Relaxed structures from a DFT study of Sc on Si's site at the C core of the 90° Shockley partial in SiC (F-43m)

They can include metastable forms and reference structures, such as a clean host or a free molecule. Learned potentials proposed many of the starting structures, and made any amorphous part.

The defect in the dipole's cell (C288ScSi287, net moment 1 μB), relaxed in r2SCAN:
576
Lattice="15.0888 -15.1411 0.0158 16.9147 15.1411 -0.0209 0 0 12.3218" pbc="T T T"
Si 17.453 -12.285 0.012
Si 13.829 -9.784 0.009
C 8.442 -7.869 0.016
Si 15.607 -7.256 0.005
C 15.648 -5.364 0.005
C 20.931 -5.381 0.006
Si 22.705 -4.798 0.023
Si 6.601 -4.688 0.011
Si 17.436 -4.734 0.002
C 22.77 -2.904 0.034
C 27.862 -2.945 0.02
C 6.525 -2.798 0.006
Si 2.875 -2.192 0.013
Si 14.037 -2.198 0.001
C 2.615 -0.306 0.035
C 14.296 -0.315 0.001
Si 0.809 0.321 0.008
Si 6.049 0.363 0.017
C 27.228 2.132 -0.005
C 16.277 2.211 -0.005
Si 23.516 2.824 0.026
Si 12.823 2.895 -0.002
C 18.152 4.736 -0.003
C 23.531 4.734 0.037
C 12.867 4.76 0.004
Si 25.347 5.345 0
Si 14.63 5.373 0.001
Si 19.948 5.362 0
C 9.34 7.236 -0.003
C 14.638 7.249 0.006
C 19.966 7.26 0
Si 11.106 7.841 0.018
Si 16.402 7.886 0
Si 21.753 7.901 0.005
C 11.086 9.704 0.047
C 16.366 9.772 -0.002
C 21.73 9.8 -0.004
Si 12.838 10.336 0.011
Si 18.129 10.411 -0.006
C 18.033 12.299 -0.012
Si 14.48 12.9 -0.008
Si 10.913 0.499 0.137
Si 24.553 -2.394 0.189
C 25.184 -0.642 1.015
Si 8.813 0.505 1.166
C 9.412 -2.729 1.448
C 26.66 -0.533 1.423
C 13.042 -12.939 1.547
C 14.734 -10.407 1.548
C 20.029 -10.367 1.53
Si 11.127 -9.806 1.55
Si 16.502 -9.772 1.547
C 11.129 -7.886 1.545
C 16.491 -7.885 1.545
C 21.776 -7.884 1.538
Si 12.929 -7.255 1.547
Si 18.261 -7.251 1.544
C 12.968 -5.352 1.546
C 18.296 -5.369 1.543
C 7.55 -5.289 1.547
Si 20.07 -4.754 1.546
Si 9.368 -4.657 1.507
Si 14.774 -4.73 1.545
C 20.158 -2.868 1.539
C 14.883 -2.837 1.546
Si 11.34 -2.151 1.525
Si 16.701 -2.204 1.536
C 22.198 -0.385 1.49
C 16.94 -0.318 1.521
Si 18.763 0.315 1.492
Si 30.18 0.308 1.524
C 3.257 2.23 1.534
C 13.646 2.217 1.539
C 18.957 2.203 1.524
C 8.447 2.318 1.466
Si 26.27 2.722 1.548
Si 15.423 2.848 1.537
Si 20.787 2.814 1.527
Si 4.979 2.904 1.517
Si 10.199 2.943 1.524
C 15.495 4.734 1.54
C 20.841 4.718 1.54
C 26.238 4.665 1.535
C 10.219 4.792 1.538
Si 6.695 5.399 1.507
Si 11.99 5.374 1.544
Si 17.273 5.369 1.538
C 17.291 7.26 1.54
Si 13.752 7.862 1.549
Si 19.07 7.896 1.539
C 19.041 9.791 1.536
Si 15.468 10.39 1.541
Si 20.82 10.438 1.535
C 15.379 12.275 1.533
Si 17.115 12.93 1.529
C 16.893 14.821 1.526
Si 14.807 -12.297 1.55
Si 23.547 -7.302 1.551
Si 7.543 -7.221 1.558
C 23.546 -5.453 1.562
Si 25.301 -4.872 1.632
C 3.825 -2.807 1.557
Si 27.019 -2.38 1.584
Si 21.933 -2.276 1.56
Si 5.61 -2.14 1.569
C 5.336 -0.254 1.614
C 11.757 -0.3 1.588
Si 3.479 0.345 1.565
Si 13.5 0.327 1.556
C 24.378 2.098 1.618
Si 22.644 5.356 1.567
C 11.991 7.236 1.557
C 22.661 7.273 1.552
C 13.721 9.736 1.555
C 25.295 -3.026 1.745
Si 23.911 0.231 1.997
C 9.092 -0.275 2.893
Si 8.602 -2.102 3.021
C 19.544 -0.335 3.05
C 29.306 -0.342 3.036
Si 21.331 0.269 3.019
Si 27.453 0.255 3.01
Si 7.576 2.946 3.014
C 7.578 4.8 3.042
C 15.71 -12.926 3.091
Si 17.461 -12.286 3.093
C 12.048 -10.421 3.088
C 17.392 -10.402 3.087
Si 13.832 -9.782 3.088
Si 19.147 -9.761 3.081
C 8.44 -7.88 3.093
C 13.823 -7.887 3.086
C 19.132 -7.888 3.082
Si 15.607 -7.257 3.085
Si 20.896 -7.276 3.081
Si 10.236 -7.229 3.082
C 15.647 -5.366 3.083
C 20.907 -5.417 3.085
C 10.258 -5.3 3.07
Si 22.674 -4.849 3.096
Si 12.082 -4.704 3.086
Si 17.433 -4.736 3.082
Si 6.652 -4.63 3.093
C 22.683 -3.02 3.094
C 27.876 -2.928 3.13
C 12.167 -2.805 3.094
C 17.538 -2.848 3.078
C 6.647 -2.663 3.092
Si 2.869 -2.193 3.091
Si 14.026 -2.192 3.088
Si 19.327 -2.225 3.075
C 2.625 -0.304 3.09
C 14.296 -0.309 3.108
Si 0.825 0.324 3.076
Si 10.865 0.345 3.09
Si 16.102 0.323 3.08
C 11.014 2.235 3.059
C 16.282 2.21 3.074
C 21.655 2.158 3.086
C 27.245 2.157 3.067
C 5.82 2.353 3.069
Si 18.081 2.844 3.068
Si 29.032 2.82 3.063
Si 12.789 2.85 3.075
C 12.847 4.73 3.083
C 18.156 4.737 3.075
C 23.542 4.687 3.117
Si 25.351 5.331 3.082
Si 9.342 5.394 3.074
Si 14.619 5.357 3.081
Si 19.951 5.366 3.077
C 9.34 7.247 3.084
C 14.632 7.237 3.087
C 19.974 7.271 3.077
Si 11.112 7.834 3.105
Si 16.398 7.88 3.081
Si 21.767 7.919 3.084
C 11.101 9.686 3.138
C 16.364 9.767 3.081
C 21.761 9.84 3.076
Si 12.842 10.338 3.107
Si 18.126 10.409 3.076
C 18.03 12.297 3.069
Si 14.485 12.909 3.073
Si 6.013 0.503 3.216
Si 23.528 2.764 3.169
Si 24.361 -2.35 3.287
C 23.807 -0.512 3.806
Si 8.105 0.511 4.25
C 22.279 -0.501 4.418
C 8.437 2.32 4.549
C 13.037 -12.939 4.627
Si 14.806 -12.3 4.631
C 14.732 -10.409 4.629
C 20.028 -10.363 4.63
Si 11.147 -9.779 4.629
Si 16.501 -9.774 4.628
C 11.139 -7.871 4.622
C 16.488 -7.888 4.626
C 21.779 -7.881 4.621
Si 18.258 -7.256 4.623
Si 23.548 -7.287 4.639
Si 7.542 -7.227 4.634
Si 12.935 -7.248 4.624
C 12.973 -5.352 4.621
C 18.288 -5.377 4.623
C 23.549 -5.432 4.646
C 7.549 -5.296 4.631
Si 20.061 -4.769 4.623
Si 9.365 -4.661 4.622
Si 14.776 -4.731 4.623
C 20.134 -2.895 4.62
C 3.808 -2.825 4.625
C 14.887 -2.842 4.622
C 9.404 -2.732 4.619
Si 21.902 -2.331 4.618
Si 26.971 -2.281 4.646
Si 16.698 -2.205 4.618
Si 5.576 -2.14 4.629
C 26.741 -0.388 4.567
C 16.933 -0.32 4.615
Si 3.419 0.338 4.649
Si 13.437 0.337 4.646
Si 18.73 0.318 4.595
Si 30.167 0.308 4.587
C 3.251 2.231 4.624
C 13.635 2.218 4.619
C 18.943 2.207 4.609
Si 15.421 2.843 4.614
Si 20.768 2.828 4.612
Si 26.34 2.81 4.636
Si 4.976 2.91 4.621
Si 10.193 2.898 4.598
C 15.492 4.73 4.62
C 20.834 4.728 4.618
C 26.277 4.715 4.618
C 10.215 4.763 4.609
Si 22.642 5.35 4.639
Si 6.697 5.399 4.594
Si 11.985 5.363 4.626
Si 17.272 5.365 4.616
C 11.991 7.227 4.641
C 17.289 7.255 4.619
C 22.661 7.268 4.623
Si 13.753 7.857 4.631
Si 19.068 7.891 4.618
C 13.726 9.728 4.637
C 19.038 9.784 4.614
Si 15.47 10.391 4.622
Si 20.814 10.431 4.613
C 15.382 12.28 4.615
Si 17.118 12.932 4.61
C 16.898 14.824 4.594
Si 25.307 -4.834 4.688
C 25.287 -2.981 4.747
Si 11.297 -2.154 4.65
C 5.163 -0.279 4.683
C 11.576 -0.27 4.693
C 24.557 2.148 4.727
Si 24.999 0.264 4.977
C 7.825 -0.282 5.961
Si 21.474 0.271 6.035
C 10.273 -5.325 6.15
Si 8.321 -2.135 6.093
C 19.611 -0.335 6.093
C 29.364 -0.343 6.136
Si 27.568 0.259 6.106
C 21.677 2.169 6.124
C 5.872 2.258 6.145
Si 18.075 2.844 6.15
Si 7.586 2.933 6.102
C 7.578 4.789 6.128
Si 9.344 5.383 6.147
C 15.706 -12.926 6.175
Si 17.455 -12.284 6.175
C 12.05 -10.414 6.171
C 17.392 -10.397 6.169
Si 13.833 -9.779 6.171
Si 19.146 -9.743 6.163
C 8.441 -7.875 6.175
C 13.822 -7.883 6.167
C 19.137 -7.869 6.163
Si 15.607 -7.255 6.167
Si 20.907 -7.256 6.162
Si 10.24 -7.238 6.164
C 15.645 -5.364 6.165
C 20.93 -5.382 6.166
Si 22.703 -4.788 6.185
Si 6.601 -4.688 6.17
Si 12.092 -4.715 6.162
Si 17.432 -4.735 6.163
C 22.758 -2.901 6.185
C 27.855 -2.925 6.177
C 6.525 -2.798 6.167
C 12.197 -2.823 6.16
C 17.537 -2.846 6.16
Si 2.877 -2.191 6.175
Si 14.036 -2.199 6.163
Si 19.332 -2.22 6.151
C 2.618 -0.305 6.197
C 14.295 -0.316 6.163
Si 0.814 0.323 6.172
Si 16.093 0.321 6.15
Si 6.05 0.363 6.179
C 16.276 2.209 6.155
C 27.262 2.156 6.168
C 11.07 2.344 6.153
Si 23.534 2.773 6.209
Si 29.039 2.828 6.159
Si 12.823 2.894 6.16
C 18.15 4.735 6.157
C 23.541 4.698 6.175
C 12.868 4.759 6.166
Si 25.347 5.337 6.162
Si 14.631 5.371 6.163
Si 19.945 5.362 6.158
C 9.342 7.237 6.158
C 14.64 7.247 6.168
C 19.964 7.26 6.158
Si 11.107 7.844 6.181
Si 16.403 7.885 6.162
Si 21.752 7.902 6.16
C 11.088 9.706 6.209
C 16.368 9.771 6.161
C 21.729 9.801 6.153
Si 12.835 10.347 6.172
Si 18.13 10.411 6.156
C 18.036 12.299 6.152
Si 14.478 12.904 6.153
Si 24.529 -2.324 6.333
Si 10.914 0.498 6.298
C 25.062 -0.501 6.761
Si 8.814 0.505 7.327
C 26.589 -0.501 7.495
C 9.412 -2.728 7.609
C 22.138 -0.367 7.612
C 8.447 2.318 7.626
C 13.045 -12.937 7.712
Si 14.808 -12.296 7.715
C 14.735 -10.406 7.71
C 20.029 -10.367 7.692
Si 11.125 -9.804 7.713
Si 16.502 -9.772 7.709
C 11.129 -7.884 7.707
C 16.49 -7.885 7.706
C 21.776 -7.884 7.698
Si 12.929 -7.254 7.708
Si 18.261 -7.251 7.704
Si 23.547 -7.298 7.71
Si 7.543 -7.219 7.715
C 23.546 -5.45 7.719
C 12.968 -5.352 7.708
C 18.294 -5.369 7.703
C 7.551 -5.287 7.706
Si 20.068 -4.753 7.705
Si 9.369 -4.656 7.668
Si 14.774 -4.73 7.707
C 20.151 -2.868 7.697
C 3.826 -2.807 7.718
C 14.882 -2.837 7.708
Si 21.924 -2.263 7.71
Si 26.973 -2.337 7.723
Si 11.34 -2.151 7.687
Si 16.699 -2.204 7.7
Si 5.611 -2.14 7.73
C 11.758 -0.3 7.75
C 16.937 -0.318 7.688
Si 3.48 0.346 7.728
Si 13.502 0.326 7.719
Si 18.76 0.314 7.658
Si 30.173 0.31 7.682
C 3.258 2.23 7.697
C 13.647 2.217 7.701
C 18.955 2.203 7.683
Si 26.254 2.725 7.712
Si 15.424 2.847 7.699
Si 20.785 2.817 7.683
Si 4.98 2.904 7.678
Si 10.199 2.944 7.685
C 15.496 4.733 7.702
C 20.84 4.722 7.693
C 26.237 4.67 7.697
C 10.219 4.792 7.699
Si 6.695 5.4 7.668
Si 11.99 5.376 7.705
Si 17.274 5.368 7.699
Si 22.643 5.361 7.709
C 11.991 7.238 7.718
C 17.292 7.258 7.702
C 22.66 7.278 7.697
Si 13.752 7.865 7.708
Si 19.071 7.895 7.699
C 13.72 9.738 7.711
C 19.043 9.79 7.698
Si 15.467 10.392 7.701
Si 20.821 10.438 7.695
C 15.377 12.276 7.691
Si 17.112 12.931 7.689
C 16.889 14.821 7.684
Si 25.297 -4.847 7.784
C 5.336 -0.254 7.776
C 24.362 2.128 7.792
C 25.274 -3.008 7.868
Si 23.897 0.247 7.972
C 9.092 -0.275 9.054
C 12.043 -10.425 9.25
C 17.392 -10.402 9.248
Si 13.828 -9.785 9.249
Si 19.147 -9.761 9.242
C 13.822 -7.888 9.247
C 19.131 -7.889 9.243
Si 15.607 -7.257 9.246
Si 20.894 -7.276 9.24
Si 10.236 -7.224 9.243
C 15.649 -5.366 9.245
C 20.905 -5.419 9.244
C 10.259 -5.296 9.231
Si 12.083 -4.702 9.247
Si 17.435 -4.735 9.243
C 22.683 -3.027 9.246
C 17.543 -2.846 9.241
Si 19.336 -2.22 9.237
Si 8.602 -2.101 9.182
C 19.561 -0.33 9.216
C 29.281 -0.341 9.175
Si 27.377 0.241 9.171
Si 0.819 0.323 9.237
Si 16.107 0.323 9.246
Si 21.358 0.287 9.166
C 11.014 2.236 9.22
C 16.284 2.211 9.237
C 21.647 2.177 9.242
C 27.221 2.153 9.231
C 5.82 2.353 9.23
Si 18.084 2.843 9.229
Si 29.014 2.811 9.225
Si 7.576 2.946 9.175
Si 12.789 2.851 9.236
C 12.847 4.731 9.243
C 18.158 4.737 9.236
C 7.578 4.8 9.203
Si 25.342 5.345 9.24
Si 9.342 5.395 9.234
Si 14.619 5.358 9.242
Si 19.954 5.366 9.236
C 9.339 7.248 9.243
C 14.632 7.238 9.246
C 19.976 7.271 9.238
Si 16.398 7.881 9.242
Si 21.769 7.92 9.24
C 16.363 9.768 9.24
C 21.762 9.84 9.235
Si 18.126 10.408 9.236
C 18.028 12.297 9.229
Si 14.467 12.913 9.221
C 15.709 -12.927 9.254
Si 17.459 -12.286 9.256
C 8.441 -7.868 9.253
Si 22.671 -4.851 9.251
Si 6.653 -4.629 9.253
C 27.858 -2.927 9.262
C 12.168 -2.804 9.257
C 6.648 -2.663 9.253
Si 2.867 -2.194 9.252
Si 14.028 -2.191 9.251
C 2.622 -0.304 9.251
C 14.299 -0.309 9.272
Si 10.865 0.346 9.252
Si 23.511 2.825 9.314
C 23.523 4.738 9.253
Si 11.109 7.841 9.263
C 11.094 9.693 9.291
Si 12.834 10.346 9.255
Si 24.372 -2.341 9.396
Si 6.013 0.503 9.377
C 23.841 -0.554 9.673
Si 8.105 0.511 10.411
C 22.368 -0.495 10.544
C 26.791 -0.461 10.743
Si 30.144 0.301 10.739
C 8.437 2.321 10.71
C 13.027 -12.945 10.787
Si 14.798 -12.304 10.791
C 14.729 -10.412 10.79
C 20.027 -10.364 10.791
Si 11.143 -9.776 10.788
Si 16.499 -9.776 10.788
C 11.141 -7.866 10.783
C 16.488 -7.888 10.787
C 21.777 -7.882 10.781
Si 18.259 -7.255 10.783
Si 23.547 -7.289 10.798
Si 7.543 -7.22 10.795
Si 12.935 -7.247 10.785
C 12.975 -5.35 10.782
C 18.292 -5.374 10.784
C 23.546 -5.434 10.806
C 7.55 -5.291 10.793
Si 20.067 -4.765 10.782
Si 25.302 -4.835 10.844
Si 9.366 -4.658 10.783
Si 14.778 -4.729 10.784
C 20.154 -2.887 10.781
C 3.808 -2.826 10.786
C 14.891 -2.84 10.784
C 9.405 -2.73 10.78
Si 21.933 -2.328 10.767
Si 26.988 -2.288 10.798
Si 11.297 -2.153 10.811
Si 16.705 -2.204 10.781
Si 5.575 -2.141 10.79
C 5.162 -0.279 10.844
C 16.947 -0.318 10.781
Si 3.417 0.337 10.81
Si 13.437 0.338 10.807
Si 18.751 0.319 10.759
C 3.251 2.23 10.785
C 13.636 2.219 10.78
C 18.945 2.209 10.773
C 24.468 2.347 10.835
Si 15.422 2.845 10.776
Si 20.767 2.831 10.769
Si 26.286 2.821 10.778
Si 4.975 2.91 10.782
Si 10.193 2.899 10.758
C 15.493 4.732 10.781
C 20.836 4.731 10.782
C 26.277 4.733 10.778
C 10.215 4.764 10.769
Si 6.697 5.398 10.754
Si 11.984 5.364 10.786
Si 17.274 5.366 10.777
Si 22.641 5.367 10.795
C 11.989 7.229 10.799
C 17.29 7.255 10.78
C 22.66 7.28 10.787
Si 13.751 7.859 10.788
Si 19.07 7.89 10.779
C 13.721 9.73 10.79
C 19.038 9.783 10.775
Si 15.465 10.392 10.779
Si 20.815 10.429 10.774
C 15.373 12.281 10.768
Si 17.111 12.931 10.767
C 16.886 14.823 10.751
C 25.286 -2.973 10.897
C 11.577 -0.269 10.854
Sc 24.76 0.26 11.292
C 7.825 -0.282 12.122
Si 27.558 0.223 12.246
Si 21.531 0.277 12.21
C 15.704 -12.927 12.333
C 12.043 -10.423 12.33
C 17.391 -10.397 12.329
Si 19.145 -9.743 12.324
C 13.821 -7.886 12.328
C 19.137 -7.869 12.324
Si 20.907 -7.257 12.322
Si 10.241 -7.235 12.324
C 10.274 -5.323 12.311
Si 12.093 -4.714 12.322
C 12.198 -2.822 12.321
C 17.548 -2.843 12.321
Si 19.348 -2.219 12.311
Si 8.32 -2.135 12.254
C 19.653 -0.334 12.259
C 29.367 -0.348 12.31
Si 16.095 0.323 12.309
C 21.679 2.173 12.29
C 5.872 2.257 12.306
C 11.07 2.344 12.313
Si 18.077 2.846 12.311
Si 29.02 2.815 12.311
Si 7.586 2.933 12.263
C 7.577 4.788 12.289
Si 9.343 5.382 12.308
